We ran HSE on Fe on Al's site in α-Al2O3 (R-3c) (charge +1, spin 1, about C1 symmetry, nucleus: Al with 6 O at 1.84 to 1.99 Å, 2.81 Å from the atom with the most spin) (remark: the isotropic part lacks core polarization) and found that its smallest-magnitude principal value of the ²⁷Al hyperfine tensor is 4.60 MHz, its intermediate-magnitude principal value of the ²⁷Al hyperfine tensor is 4.61 MHz and its ²⁷Al principal hyperfine constant Aii (largest in magnitude) is 8.09 MHz.
When an Al monovacancy neighboring a C-for-N substitution (VAl–CN) in AlN (charge -1, spin 1/2, about Cs symmetry, nucleus: Al with 4 N at 1.80 to 1.91 Å, 3.79 Å from the atom with the most spin, mean of 2 alike) is calculated with HSE (remark: this charge is never the stable one; the isotropic part lacks core polarization), the smallest-magnitude principal value of the ²⁷Al hyperfine tensor is -2.34 MHz, the intermediate-magnitude principal value of the ²⁷Al hyperfine tensor is -3.12 MHz and the ²⁷Al principal hyperfine constant Aii (largest in magnitude) is -3.34 MHz.